First-principles data

| crystal | method | d(C_ads–Mo_surf), shortest [Å] | d(O_ads–Mo_surf), shortest [Å] | d(Si_ads–Mo_surf), shortest [Å] | longest intra-adsorbate C-C bond length [Å] | largest C-O bond length inside the adsorbate [Å] | intramolecular O–Si bond length of the adsorbed species [Å] |
|---|---|---|---|---|---|---|---|
| SiHOC(CH$_{3}$)(CHC(CH$_{3}$)(O))(ads) on Mo(110) | rev-vdW-DF2 | 2.22 | 2.11 | 2.46 | 1.51 | 1.47 | 1.90 |